Compound & Case & Method & Remark & Result \\
\hline
Au(100) + 11.9 I/nm² (adsorbed on the bare surface) & reaction 1/2 I2(g) → I(surface), A = 1.34 nm² per surface cell & rev-vdW-DF2//r2SCAN+rVV10 & r2SCAN+rVV10 missed its lab check; a lower structure may exist; a rebuilt layer, which a real surface needn't reach & coverage-averaged reaction energy, 0 → this coverage -0.75 eV; average reaction energy from 8.9 per nm² to this coverage -0.47 eV \\
ferroelectric orthorhombic hafnium dioxide & indium-on-hafnium substitution, total magnetic moment 0 μB for q = -1 and 1 μB for q = -2 & DD-r2SCAN & one charge is never the lowest (negative U); such values missed their lab check & vertical excitation energy from the defect level to the CBM, initial charge state -2 1.66 eV; photon energy of vertical emission on hole capture at charge -2, if radiative 5.22 eV \\